Simulation summary

compound, space group, functional, total magnetic moment per atom [μ_B/atom]
AlMnBa₂N₃, P6₃mc, r2SCAN, 0.42
Al₄Y₂Ba₆O₁₅, C2, r2SCAN, 0.00
MgMn2Ga, I4/mmm, r2SCAN, 0.00
Ti₃Co₂N₃, I4/mmm, r2SCAN, 0.42
Th2HfZr3Se6S6, P1, rev-vdW-DF2, 0.00
Be₂Cu₃O₅, P4₂/mmc, r2SCAN+U, 0.00
CoCuAsO₅, P-1, r2SCAN+U+rVV10, 0.00
VRhS₃, R3m, r2SCAN+rVV10, 0.20